Crystal & Space group & Case & Theory & Remark & Result \\
\hline
amorphous 2:3:1 indium-gallium-zinc oxide & - & O atom (bonded to 1 In, 1 Ga and 1 Zn; 3.63 Å from the defect) at an O vacancy with one H 2.5 Å away (charge -1; as H on metal; the missing O was bonded to 2 Ga and 1 Zn; the metals nearest to the vacant site are Ga at 1.4 Å, Zn at 1.6 Å, Ga at 2.9 Å, Ga at 3.4 Å and Zn at 3.4 Å) & r2SCAN & not checked against measurements; a learned potential made the glass; metals trap two of the electrons, and in HSE06 such forms are almost never as stable as charge +1; without the cell's charged background, about 0.2 eV higher per unit of positive charge; with the core hole its sign may differ & initial-state O 1s binding-energy shift (relative to its element's mean in the defect-free film) -0.27 eV; initial-state O 1s binding-energy shift (relative to the same atom without the defect) 0.04 eV \\
surface reaction SiH$_4$* → SiH$_3$* + H* over CoSi(100) (Co/Si termination) at an iPr-dad coverage of 0.6 per nm² & - & 1.56 nm² cell, iPr-dad: 1,4-diisopropyl-1,4-diazabutadiene & r2SCAN+rVV10//rev-vdW-DF2 & the same calculation in rev-vdW-DF2 missed its lab check on clean surfaces' barriers; the energy of spin polarization is rev-vdW-DF2's; the saddle has no imaginary mode on a rigid slab; the saddle is mainly another motion than the bond's breaking; the slab's lower magnetic state isn't used & reverse activation barrier from the separately adsorbed products 0.80 eV \\
Q³ α-cristobalite SiO$_2$(101) surface (4.9 SiOH nm⁻²) & - & band of the Si-O stretch of O bonded to Hf and Si (mixed with the Hf-O stretch of O bonded to Hf and Si; one mode per cell) at the reacting site before the step O-HfCl3* + H2Se → O-HfCl2(SeH)* + HCl (earlier: HfCl4 binds at O-H and loses Cl as HCl), 1.6 nm² surface cell & r2SCAN+rVV10 & such values missed their lab check in r2SCAN+rVV10 & harmonic wavenumber 1029 cm-1; harmonic wavenumber with D in place of H 1031 cm-1 \\
amorphous In-Ga-Zn oxide (In:Ga:Zn = 1:2:1) & - & O atom (bonded to 1 In and 2 Ga; 3.63 Å from the defect) at interstitial H (charge +1; as a hydroxyl; nearest metals Ga at 2.3 Å, Ga at 2.6 Å, In at 2.7 Å, Ga at 2.8 Å and In at 3.0 Å) & r2SCAN & not checked against measurements; a learned potential made the glass; without the cell's charged background, about 0.2 eV higher per unit of positive charge; with the core hole its sign may differ & initial-state O 1s binding-energy shift (relative to its element's mean in the defect-free film) -0.06 eV; initial-state O 1s binding-energy shift (relative to the same atom without the defect) 0.10 eV \\
carbon on oxygen's site with extra fluorine near the interface of amorphous SiO$_2$ on amorphous InGaZnO$_4$, model 2 & - & in the amorphous InGaZnO$_4$, 3.7 Å away from interface 1 & TASK & one site in one model; a metastable level in HSE06; the glass itself may hold the carrier; includes a wider rearrangement of the stack; an unsure charge correction; the same calculation in HSE06 missed its lab check & transition level above valence band of amorphous InGaZnO4 (+4/+3) 0.12 eV \\
bare NiAl(110) & - & F atom (bonded to C; one of 6 alike) of intact adsorbed hexafluoroacetylacetone (enol), coverage 1.08 per nm² & PBEsol ΔSCF on r2SCAN+rVV10 geometries & not checked against measurements & core-level F 1s binding-energy shift (relative to F bonded to C in gaseous Hhfac, a mean over 6 such atoms, after adding the adsorbate-free surface's work function) -2.14 eV \\
thermal ALD of ZrAl3 on Al-terminated D023-ZrAl3(110) from Zr(N(CH3)2)4, then Al(CH3)3 & - & doses: 10 Pa for 2 s then 100 Pa for 10 s, with 5 s purges & a mean-field microkinetic model on optB88-vdW//rev-vdW-DF2 (worse than guessing on published processes) & this model missed its lab check; growth from the precursor alone may be false; the model has no sink for the precursor's carbon, so any that stays limits growth; saturation is unsure, as dense layers rebuild the surface; no growth of ZrAl3, with solid ZrN favoured; that may be false, as this functional puts deposition too far uphill & net Al growth per cycle (100 °C) -0.0052 atoms/nm²; net Zr growth per cycle (100 °C) 0.00 atoms/nm² \\
single H-MoTe$_2$ sheet on a polar single sheet of Ga$_2$Te$_3$ in the α-In$_2$Se$_3$ structure type & - & 2×2 on √3×√3 cells, rotated by 30°, the polar layer strained to fit, the polar layer's dipole towards H-MoTe2, which lies on its fourfold side & r2SCAN+rVV10 & not checked against measurements & valence band offset (H-MoTe2's edge minus the polar layer's) -0.548 eV; valence band edge of H-MoTe2 relative to the vacuum below the polar layer -5.905 eV; conduction band offset (H-MoTe2's edge minus the polar layer's) 0.258 eV; conduction band edge of H-MoTe2 relative to the vacuum below the polar layer -4.718 eV \\
single zinc adatom at the B-type step edge, with its triangular microfacet, on titanium (0001) & - & - & transition-state theory on RPBE with PBEsol's prefactor & the same calculation in r2SCAN+rVV10 missed its lab check on barriers & rate per path of hopping along the step's foot (25 °C) 1.8e+07 s⁻¹; rate per path of hopping along the step's foot (100 °C) 1.9e+08 s⁻¹; rate per path of hopping along the step's foot (250 °C) 2.7e+09 s⁻¹; rate per path of hopping along the step's foot (400 °C) 1.2e+10 s⁻¹ \\
amorphous H$_{12}$Si$_{108}$ (a-Si:H, 10 at.% H) & - & reaction Si-Si + HCl → Si-Cl + H-Si of one molecule with one Si-Si bond, at one 2.29 Å bond selected for its low-energy transition state, attacked Si coordinated to 4 Si, leaving Si to 4 Si at 62°, 111° and 138° to that bond & PBE0-D3(BJ) on r2SCAN+rVV10 geometries & barely checked against measurements; a learned potential made the glass; some cells of the glass have a lower form; probably about 0.2 eV too low, to judge by coupled cluster on molecules; the attacked bond doesn't fully break & transition-state energy (relative to the free gas and the empty glass) -0.07 eV \\
orthorhombic (Pca2_1) HfO$_2$(001) ferroelectric capacitor with Ti-terminated TiN(111) electrodes at zero bias & - & 8 cation planes thick, rock-salt TiN strained to fit the film, abrupt single-domain model, polarization counted from cubic fluorite, with 1/2 O added and 1/2 H added for each outermost cation at its top interface, polarized away from the top interface & LDA on r2SCAN+rVV10 geometries & not checked against measurements; includes any change in the interface's reconstruction & energy change from the stoichiometric interface (relative to O2 and H2 at 0 K, uncorrected) -6.31 eV per OH added \\
cyclo[CH(SiI)CHCHCHCH]* -> (C5H5)* + SiI* on Si-terminated ZrSi$_2$(021), cell axes c < a < b & - & - & rev-vdW-DF2 & - & Si-C distance in the transition state (breaking bond) 2.31 Å; magnitude of the transition state's imaginary frequency (rigid slab) 171 cm-1; net Bader charge on the adsorbate in the transition state -0.69 e; zero-point correction to the forward barrier -0.04 eV \\
β-Si$_3$N$_4$(0001) with 6.0 NH$_2$/nm² and 6.0 NH/nm² & - & band of the C-C stretch of CH2 bonded to C and Ru (mixed with the C-C stretch of CH3 bonded to C; the lower in wavenumber of 2 such; one mode per cell) at the reacting site after the step Ru(dmbd)(CO)3 → Ru(dmbd)(CO)2* + CO (dmbd = 2,3-dimethylbutadiene), 1.5 nm² surface cell & r2SCAN+rVV10 & such values missed their lab check in r2SCAN+rVV10; the product may have lower forms & harmonic wavenumber 1272 cm-1; harmonic wavenumber with D in place of H 1300 cm-1 \\
the aqueous cleavage of the Si-O bond of Si(OSiH3)(OH)F-OSiH3 (a cluster model of SiO2) by F⁻ with NH4⁺ & - & 3 further explicit waters, etchant at 1 mol/L, its parts already together, associative path & LC-ωPBE-D3(BJ)/SMD//B3LYP-D4 & this method missed its lab check; in ωB97M-V/SMD it lies below a neighboring minimum, so is no barrier from that side & Gibbs energy of the first transition state relative to the separated reactants (Si-F forms, 25 °C) 22.5 kJ/mol; Gibbs energy of the second transition state relative to the separated reactants (2 H transfers, 25 °C) 60.0 kJ/mol \\
O vacancy in amorphous In–Sn–O with a cation ratio In:Sn of 9:1 & - & - & HSE06 (relaxed in HSE06) & a learned potential made the glass; probably too shallow; leaves out levels buried in the valence band; some of its traps are shallow in r2SCAN, and may ionise in a larger cell & standard deviation over sites of the filled Kohn-Sham defect level (charge 0) 0.27 eV \\
amorphous 1:3:6 indium-gallium-zinc oxide & - & O atom (of a hydroxyl; neighbours Ga at 1.86 Å (which has 4 O), Zn at 1.97 Å (4 O); H at 1.018 Å; 1.02 Å from the defect) at interstitial H (charge +1; as a hydroxyl; nearest metals Ga at 2.2 Å, Zn at 2.3 Å, Zn at 2.3 Å, Zn at 2.7 Å and Zn at 2.8 Å) & r2SCAN & not checked against measurements; a learned potential made the glass; includes a lasting rearrangement of the glass; without the cell's charged background, about 0.2 eV higher per unit of positive charge; with the core hole its sign may differ & initial-state O 1s binding-energy shift (relative to its element's mean in the defect-free film) 0.52 eV; initial-state O 1s binding-energy shift (relative to the same atom without the defect) 1.07 eV \\
amorphous 5:1:3 indium-gallium-zinc oxide & - & O atom (bonded to 3 In and 1 Zn; 1.85 Å from the defect) at an O vacancy (charge +2; the missing O was bonded to 2 In and 2 Zn; nearest metals In at 2.1 Å, Zn at 2.4 Å, In at 2.5 Å, Zn at 2.7 Å and Zn at 2.9 Å) & r2SCAN & such values missed their lab check; a learned potential made the glass; includes a lasting rearrangement of the glass & quadrupole coupling C_Q of ¹⁷O 2.62 MHz; field-gradient asymmetry η 0.80 \\
the reaction Ru(acac)2(CO)2* → Ru(acac)(CO)2* + acac* on Al-terminated RuAl(100) precovered with 11.2 H per nm² & - & 1.61 nm² cell, acac: acetylacetonate & harmonic transition-state theory on optB88-vdW//rev-vdW-DF2 & the same calculation in rev-vdW-DF2 missed its lab check on clean surfaces' barriers; the saddle is mainly another motion than the bond's breaking; may be too fast, as any rise to the separated fragments isn't counted & log10 of the forward rate constant in s⁻¹ (200 °C) 7.0; log10 of the forward rate constant in s⁻¹ (300 °C) 8.1; log10 of the forward rate constant in s⁻¹ (400 °C) 8.8 \\
the aqueous cleavage of the Al-O bond of [Al(OH)3-OSi(OH)3]⁻ (a cluster model of a silicate of Al) by HF with H3O⁺ & - & 3 further explicit waters, etchant at 1 mol/L, its parts already together, a path on which the metal first binds the new group & ωB97M-V/C-PCM//B3LYP-D4 & this method missed its lab check; the change with temperature is unreliable; the metal has fewer neighbors than in many solids, so may react far more easily than its film; the metal may hold too few waters; ωB97M-V's barriers on metals are below measured ones; forms with a further bridge, which can be much lower, were left out & log10 of the Eyring rate per bond in s⁻¹ (80 °C, 1 mol/L of preassociated etchant) 5.9 \\
monoclinic zirconium(IV) oxide & - & nearest-neighbor C$_{O}$–Ge$_{Zr}$ pair, charge +2, at a 3-fold site of O, C1 symmetry, atom: the defect's C, with 2 O and 1 Ge as neighbours & r2SCAN & - & single-atom (Einstein) wavenumber (stiffest axis, with all other atoms held) 1201 cm-1; single-atom (Einstein) wavenumber (middle axis, with all other atoms held) 1128 cm-1; single-atom (Einstein) wavenumber (softest axis, with all other atoms held) 519 cm-1 \\
gaseous MoH(CO) & - & name: carbonylhydridomolybdenum & G0W0@ωB97X-D3(BJ)//ωB97X-D3(BJ) & not checked against measurements & binding energy of occupied level 7 (counted from the highest, with levels of like energy grouped) 16.7 eV; binding energy of occupied level 8 (counted from the highest, with levels of like energy grouped) 17.1 eV; binding energy of occupied level 9 (counted from the highest, with levels of like energy grouped) 19.9 eV; binding energy of occupied level 10 (counted from the highest, with levels of like energy grouped) 36.1 eV \\
HfZrO4 & Pc & La on Zr's site next to W on Hf's site, polar orthorhombic phase, Hf and Zr in alternate (001) planes, charge -3, spin 1, about C1 symmetry, nucleus: La with 8 O at 2.22 to 2.65 Å, part of the defect, 3.66 Å from the atom with the most spin & DD-PBE0 on HSE06 geometries & hardly checked against measurements for such a metal; the isotropic part lacks core polarization & isotropic ¹³⁹La hyperfine coupling a 3.10 MHz; axial ¹³⁹La hyperfine coupling b (A∥ = a + 2b) 0.47 MHz \\
cubic platinum dialuminide & Fm-3m & fluorite structure, [111] tension superimposed on a constant hydrostatic tension of 2 GPa, other stress components relaxed, stress and strain relative to the hydrostatic state & r2SCAN & past the first instability in r2SCAN & shortest Pt-Al distance (among the unstrained crystal's neighbours, at the highest stress) 2.55 Å; longest Pt-Al distance (among the unstrained crystal's neighbours, at the highest stress) 3.13 Å; shortest Al-Al distance (among the unstrained crystal's neighbours, at the highest stress) 2.92 Å; longest Al-Al distance (among the unstrained crystal's neighbours, at the highest stress) 3.32 Å \\
cubic copper & Fm-3m & Ir_Cu + O_i defect complex, 108-site supercell, pair separation 4.07 Å, 1 common host neighbor, O coordinated by 6 Cu & r2SCAN & - & change in the relaxation volume on pairing -0.2 Å³; largest displacement of a host atom 0.21 Å; Bader charge of Ir -0.68 e; shortest Ir-Cu distance 2.51 Å; displacement of Ir off the lattice site 0.05 Å; Bader charge of O -1.14 e \\